DFT results

Boltzmann equation in r²SCAN+rVV10 predicts that Cd4Te3Se (Pmm2) has a fraction of the phonon thermal conductivity carried by interband tunneling at 300 K (r2SCAN BTE) of 3.05 %, a ratio of κL in the most conductive direction to that in the least conductive at 300 K (Boltzmann transport, r²SCAN) of 1.13, a r2SCAN BTE phonon thermal conductivity κph in the direction of poorest heat conduction at 300 K of 3.47 W m⁻¹ K⁻¹, a mean ratio of phonon line width to phonon frequency at 300 K (DFT-BTE, r2SCAN) of 3.10 % and an isotropically averaged lattice contribution to the thermal conductivity at 300 K (vdW-corrected r2SCAN) of 3.7 W m⁻¹ K⁻¹.
r2SCAN meta-GGA predicts that cadmium pyroborate (P-1, No. 2) has an a-axis lattice thermal conductivity at 300 K (r2SCAN, phonon BTE) of 2.77 W m⁻¹ K⁻¹, a b-axis lattice thermal conductivity at 300 K from the Boltzmann transport equation with r2SCAN of 2.32 W m⁻¹ K⁻¹, a lattice thermal conductivity along the c axis at 300 K (BTE, r2SCAN) of 2.19 W m⁻¹ K⁻¹, a phonon MFP at 50% of cumulative κL at 300 K from the Boltzmann transport equation with r2SCAN of 16.1 nm, a lattice contribution to the thermal conductivity at 300 K (directional average, single isotope per element, r2SCAN + BTE) of 2.45 W m⁻¹ K⁻¹ and a four-phonon scattering fraction for heat-carrying modes at 300 K from the Boltzmann transport equation with r2SCAN of 20.6 %.
r2SCAN meta-GGA gives SrMg₂(AsO₄)₂ (R-3, No. 148) a shear modulus G of 48 GPa and a Young's modulus of elasticity of 118 GPa.
r²SCAN+rVV10 gives Pb3Sn (P-4m2) an ωp,mid/ωp,max (principal values) of 1, a flat-surface solar absorptance of 52 %, a T_vis (daylight, 10 nm thick film) of 31 %, a plasmonic figure of merit −ε′/ε″ at 1550 nm of 0.00, a 1550 nm reflectivity of 56 % and a polarization-dependent reflectance difference (1550 nm) of 1 points.
r²SCAN with the gap of HSE06, with independent particles predicts that barium nickel tantalate (P-3m1, No. 164) has a thin-film extinction coefficient (k) at λ = 248 nm of 0.00 and a n_film(248 nm) of 2.35.
r2SCAN meta-GGA gives MgZr2Cu (P4mm) an ωp,mid/ωp,max (principal values) of 1, a flat-surface solar absorptance of 38 %, a T_vis (daylight, 200 nm thick film) of 0.00 %, a plasmonic figure of merit −ε′/ε″ at 555 nm of 0.36, a 555 nm reflectivity of 61 % and a polarization-dependent reflectance difference (555 nm) of 15 points.
r²SCAN+D4 predicts that a (10-17)-oriented surface of platinum monoboride (R-3m, No. 166) has an E_vac − EF of 4.20 eV.
r2SCAN meta-GGA predicts that Hg₂SeS (P3₂21, No. 154) has a net spin moment of 0.00 μB per atom.
r²SCAN+rVV10 predicts that the (310) surface of Rb2Te3 (Pnma) has a surface formation energy of 0.30 J/m2.
r2SCAN meta-GGA predicts that TiO (P-62m) has a r2SCAN resistivity of a square wire of width 8 nm at 300 K, including any spin-orbit correction of 68.5 μΩ cm, an electron transport relaxation time τtr at 300 K (Drude model, r2SCAN, incl. any SOC correction) of 53.1 fs, a Ziman resistivity ρe-ph at T = 77 K (r²SCAN plus SOC correction, if any) of 1.67 μΩ cm, a Drude plasma energy at the r2SCAN level, with any correction for the spin-orbit interaction of 1.92 eV, a temperature coefficient of resistivity (TCR) due to electron-phonon scattering at 300 K of 0.454 % per K and a resistivity anisotropy ρ_max/ρ_min (r2SCAN, with any spin-orbit correction) of 1.14.
AMSET (r²SCAN's bands fitted to HSE06's, without spin-orbit coupling) predicts that O3-NaScO₂ (R-3m, No. 166) (temperature: 300, bands: hse06, carriers: electrons, doping: 19) has an AMSET electron drift mobility at T = 300 K of 30 cm2/V·s, an AMSET-calculated n-type mobility at 300 K along the axis with the second-highest mobility of 34 cm2/V·s, a fraction of electron scattering due to polar phonons in the pure crystal at 300 K of 98 %, a 1/τ_POP (electrons, pure crystal, 300 K) of 52.4 per ps, a μe (n = 10¹⁹ cm⁻³, 300 K, AMSET) of 28 cm2/V·s and an electrical conductivity σ calculated with AMSET for 10¹⁹ cm⁻³ electron doping at 300 K of 45 S/cm.
the Boltzmann equation for a metal (r²SCAN, scaled by Ziman's formula, with PBEsol's spin-orbit correction) predicts that HfPdAu₂ (Pmmn, No. 59) has a Ziman resistivity ρe-ph at T = 77 K (r²SCAN plus SOC correction, if any) of 4.00 μΩ cm.
r2SCAN meta-GGA predicts that CuPt-ordered GaAlAs2 (R3m) has a clamped-ion permittivity ε∞ computed with the r2SCAN functional of 9.79.
Boltzmann equation in r²SCAN+rVV10 predicts that In₂TeS₄ (I4/m, No. 87) has a fraction of the phonon thermal conductivity carried by interband tunneling at 300 K (r2SCAN BTE) of 2.73 %, a ratio of κL in the most conductive direction to that in the least conductive at 300 K (Boltzmann transport, r²SCAN) of 1.14, a r2SCAN BTE phonon thermal conductivity κph in the direction of poorest heat conduction at 300 K of 3.97 W m⁻¹ K⁻¹, a mean ratio of phonon line width to phonon frequency at 300 K (DFT-BTE, r2SCAN) of 2.89 % and an isotropically averaged lattice contribution to the thermal conductivity at 300 K (vdW-corrected r2SCAN) of 4.16 W m⁻¹ K⁻¹.
r2SCAN meta-GGA predicts that BaAl₄O₇ (C2/c, No. 15) has a ρ of 3.58 g/cc, a formation energy with respect to competing phases of 17 meV per atom and an E_coh of 6.33 eV per atom.
r2SCAN meta-GGA gives TiTa₂Mo (F-43m, No. 216) a shear modulus G of 45 GPa and a Young's modulus of elasticity of 126 GPa.